First-principles data

| Crystal | Space group | System | Theory | Principal ¹⁷O hyperfine value (smallest in size) [MHz] | Principal ¹⁷O hyperfine value (middle in size) [MHz] | Principal ¹⁷O hyperfine value (largest in size) [MHz] | Core-polarization part of the isotropic ¹⁷O hyperfine coupling [MHz] |
|---|---|---|---|---|---|---|---|
| monoclinic HfO2 | P21/c | Si on Hf's site, charge -1, spin 1/2, about C1 symmetry, nucleus: O with 1 Si at 1.67 Å and 2 Hf at 2.11 to 2.19 Å, 1.67 Å from the atom with the most spin | DFT-HSE06 | -54.2 | -55.6 | -80.9 | 5.42 |
| theta-Al₂O₃ | - | aluminum–oxygen divacancy (Va_Al–Va_O), charge +1, spin 1, on the Al site with 4 O at a mean 1.77 Å and the O site with 3 Al at a mean 1.83 Å, about C1 symmetry, nucleus: O with 3 Al at 1.79 to 1.94 Å, 4.8 Å from the atom with the most spin | DFT-HSE06 | 14.1 | 14.2 | -103 | 33.0 |
| alpha-quartz SiO₂ | P3₂21 | C-H pair (C_O–Hᵢ), charge 0, spin 1/2, about C1 symmetry, nucleus: O with 2 Si at 1.60 to 1.62 Å, 2.75 Å from the atom with the most spin | DFT-HSE06 | -7.67 | -7.81 | -17.3 | 2.21 |